Computed values

According to r²SCAN+rVV10, the reaction C2H5O* → C2H4O + H* at a full inhibitor layer of ethanol (bound by EtOH → C2H5O* + ½ H2; 6.7 per nm²) on bare W(110) (1.48 nm² cell) (remark: this method missed its lab check on layers' densities and losses) has an energy barrier of 0.73 eV, an E_rxn, adsorbed final state of 0.07 eV, a reaction energy to the separated products of 1.47 eV and a product desorption energy of 1.41 eV.

According to r²SCAN+rVV10, the reaction OH* + AcOH → OAc* + H2O (AcOH = acetic acid) on a-Al2O3 (7.2 OH/nm²) (1.11 nm² of surface per supercell) (remark: this method missed its lab check on barriers; includes a surface proton's move; one patch of a glass that a learned potential made; the slab has a lower form) has a reaction barrier from the adsorbed state of 0.60 eV.

At the HSE06-D3(BJ)//r²SCAN+rVV10 with a ωB97M-V cluster correction level, the reaction H* + H* → H2(g) (recombinative desorption) at two bonded surface atoms (Ge-H and Sn-H) on H-covered Ge(110) (slab model with a 1.36 nm² lateral cell) (remark: r2SCAN+rVV10 missed its lab check on barriers; a higher saddle may lie on the way; the surface rearranged as it relaxed) shows an energy barrier of 2.18 eV and a reverse barrier from the adsorbed products of 1.12 eV.

According to r²SCAN+rVV10, the reaction O-Hf(MeCp)2(OMe)* → O-HfH(MeCp)2* + H2C=O (β-hydride elimination; following O-H* + Hf(MeCp)2Me(OMe) → O-Hf(MeCp)2(OMe)* + CH4; the grafted Hf is bonded to one O of the surface) on α-cristobalite SiO2(101) with 4.9 single silanols per nm² (1.63 nm² cell) (remark: not checked against measurements; a lower path may exist) has an energy barrier of 2.76 eV and a reverse barrier from the adsorbed products of 0.35 eV.

At the r²SCAN+rVV10 level, the etch step (*Si)2SiCl2 + F2(g) → (*Si)SiCl2F + *SiF (F2 breaking the Si-Si back bond; once the site has reacted with 1 Cl2) on Si(111) covered by 1 ML Cl (one per top Si atom) (periodic surface cell, 1.15 nm² in area) (remark: this method missed its lab check on barriers; a lower path may exist; a structure isn't fully relaxed; an adsorbed atom starts beneath the surface; includes the strain of a crowded layer) shows an energy barrier from the adsorbed state of 0.48 eV, a transition-state energy relative to the separated reactants of 0.36 eV and an effective activation energy Ea,eff (largest uphill climb from any state to a later one) of 0.48 eV.

According to rev-vdW-DF2//r²SCAN+rVV10, the reaction AcOH → OAc* + H* (by O-H scission; AcOH = acetic acid) on a-Ta2O5 (4.7 OH/nm²) (1.27 nm² of surface per supercell) (remark: r2SCAN+rVV10 missed its lab check on barriers; one patch of a glass that a learned potential made; the slab has a lower form) has a reaction barrier from the adsorbed state of 0.32 eV and a transition-state energy relative to the separated reactants of -1.10 eV.

At the RPBE//r²SCAN+rVV10 level, the reaction N-MoCl4* + N2H4 → N-MoCl3(NHNH2)* + HCl (co-reactant's ligand exchange; following N-H* + MoCl5 → N-MoCl4* + HCl; the grafted Mo is bonded to one N of the surface; one surface proton has also moved) on β-Si3N4(0001) terminated with 6.0 NH2 and 6.0 NH groups per nm² (slab model with a 1.50 nm² lateral cell) (remark: r2SCAN+rVV10 missed its lab check on barriers; a lower path may exist; the saddle may be that of another motion) shows an energy barrier measured from the adsorbed state of 1.01 eV, a transition-state energy relative to the separated reactants of 0.65 eV, a reverse activation barrier with an intermediate as starting state of 0.64 eV and an overall barrier height, largest energy difference between any state and a later, higher one, counting desorption of 1.05 eV.

At the RPBE//r²SCAN+rVV10 level, the reaction C2H5O* → C2H4O + H* at a full inhibitor layer of ethanol (bound by EtOH → C2H5O* + ½ H2; 5.7 per nm²) on bare Ru(0001) slab (1.57 nm² of surface per supercell) (remark: r2SCAN+rVV10 missed its lab check on layers' densities and losses) shows an energy barrier of 0.68 eV, an E_rxn, adsorbed final state of 0.16 eV, a reaction energy to the separated products of 0.04 eV and a product desorption energy of -0.11 eV.